Calculated properties

1. fluorinated α-Al2O3(0001), with 10.2 F per nm², reaction Al(NMe2)2* + F* + Ga(NMe2)3(g) → Al(NMe2)3* + GaF(NMe2)2(g) at a top Al atom (originally bonded to 3 F and 3 O), in a rebuilt form of the surface, 1.37 nm² cell: HSE06-D3(BJ)//r2SCAN+rVV10 (remark: not checked against measurements; a state may be metastable; the starting site has a lower form; the surface has many rebuilt forms, and lower ones may exist) ΔE of ligand uptake 0.57 eV
2. gas-phase oxidative addition RhCp(CO) + H2O → RhHCp(OH)(CO): transition-state theory with Eckart tunneling on CCSD(T)//ωB97X-D3(BJ) (remark: the same calculation in ωB97M-V missed its lab check on rates; may be far slower at low pressure; its basis overbinds saddles with such heavy atoms, so the barrier is probably too low) base-10 logarithm of the limiting high-pressure rate constant k∞ in cm³ molecule⁻¹ s⁻¹ at 100 °C -15.1, base-10 logarithm of the limiting high-pressure rate constant k∞ in cm³ molecule⁻¹ s⁻¹ at 200 °C -14.9, base-10 logarithm of the limiting high-pressure rate constant k∞ in cm³ molecule⁻¹ s⁻¹ at 300 °C -14.7, base-10 logarithm of the limiting high-pressure rate constant k∞ in cm³ molecule⁻¹ s⁻¹ at 400 °C -14.5
3. pristine rhodium (111) substrate, C atom (bonded to N and 2 C, and to Rh of the surface; one of 2 alike) of intact adsorbed benzotriazole, areal coverage of 1.01 per square nanometer: r2SCAN on r2SCAN+rVV10 geometries Bader effective charge of carbon in the ground state 0.31 e, final-state Bader charge of C, including the core-hole charge -0.80 e, screening electrons gained by the adsorbate with the core hole (Bader count, which overstates charge transfer) 0.91, range of initial-state C 1s core-level shifts among like atoms (max − min) 0.28 eV
4. the gas-phase oxidative addition RhCl(PF3)2 + HCl → RhHCl2(PF3)2: transition-state theory with Eckart tunneling on r2SCAN-D4//ωB97X-D3(BJ) (remark: the same calculation in ωB97M-V missed its lab check on rates; overstated, as the saddle lies below the reactants; may be far slower at low pressure) base-10 logarithm of the limiting high-pressure rate constant k∞ in cm³ molecule⁻¹ s⁻¹ at 100 °C -9.5, base-10 logarithm of the limiting high-pressure rate constant k∞ in cm³ molecule⁻¹ s⁻¹ at 200 °C -9.7, base-10 logarithm of the limiting high-pressure rate constant k∞ in cm³ molecule⁻¹ s⁻¹ at 300 °C -10.1, base-10 logarithm of the limiting high-pressure rate constant k∞ in cm³ molecule⁻¹ s⁻¹ at 400 °C -10.5
5. bare Co(0001), reaction MoOCl4 → MoOCl3* + Cl*, 0.84 nm² cell, gas at 10 Pa: transition-state theory on r2SCAN+rVV10 (remark: this method missed its lab check on sticking probabilities; a lower path may exist; its electronic state is in doubt; the adsorbed molecule has a nearly broken bond; the product can fall back, so it assumes a further step that takes 1 s; with estimated vibrations) common logarithm of the net per-site reaction rate in s⁻¹ at 150 °C, competition from other reactions ignored 4.1, common logarithm of the net per-site reaction rate in s⁻¹ at 250 °C, competition from other reactions ignored 3.7, common logarithm of the net per-site reaction rate in s⁻¹ at 350 °C, competition from other reactions ignored 3.1, common logarithm of the net per-site reaction rate in s⁻¹ at 450 °C, competition from other reactions ignored 2.6
6. ClF3 on a chlorinated rutile TiO2(110) slab with 2.6 terminal and 2.6 bridging Cl per square nanometre, adsorbed without dissociation, 0.87/nm²: HSE06-D3//r2SCAN+rVV10 (remark: not checked against measurements; depends on the slab's thickness; at best metastable, as a reacted form is lower in r2SCAN+rVV10) ΔE_ads (negative means binding) -0.93 eV
7. amorphous Ga2O3 containing an H_i defect, independent structural model 3 with 180 atoms: r2SCAN + transition-state theory (remark: a learned potential made the glass; the activation energy is too high, to judge by measurements) defect diffusivity at 100 °C in charge state +1, as log10(D in cm²/s) -17.6, defect diffusivity at 200 °C in charge state +1, as log10(D in cm²/s) -14.1, defect diffusivity at 300 °C in charge state +1, as log10(D in cm²/s) -11.9, defect diffusivity at 400 °C in charge state +1, as log10(D in cm²/s) -10.4
8. Si(100)-p(2×2) (clean, buckled dimers), C atom (in C9H17HfN2; bonded to 3 H and N; one of 4 alike) of the adsorbed product of the step HfCp(NMe2)3 → Hf(C5H5)(NMe2)2* + NMe2*, areal coverage of 0.85 per square nanometer: PBEsol ΔSCF on r2SCAN+rVV10 geometries (remark: its lab check passed, but had no case like this; the product may have lower forms) BE(C 1s) relative to E_vac of the surface prior to adsorption (single-line experimental calibration) 290.60 eV